First-principles data

non-crystalline InGaZnO4, O atom (neighbours Zn at 1.94 Å (which has 3 O), Zn at 1.98 Å (4 O), Zn at 2.01 Å (3 O), Zn at 2.04 Å (5 O); 2.34 Å from the defect) at an O vacancy (charge +1; the missing O was bonded to 1 In, 1 Ga and 2 Zn; nearest metals Zn at 1.6 Å, Ga at 1.9 Å, Zn at 2.3 Å, In at 3.0 Å and Ga at 3.2 Å)
functional: LAK on r2SCAN geometries
remark: not checked against measurements; a learned potential made the glass; the structure isn't a minimum in HSE06; this form is never the stable one in HSE06
¹⁷O isotropic hyperfine coupling constant: -72.5 MHz
principal ¹⁷O hyperfine coupling constant of smallest magnitude: -63.9 MHz
intermediate-magnitude ¹⁷O A-tensor principal component: -64.0 MHz
¹⁷O hyperfine principal value (largest in magnitude): -89.7 MHz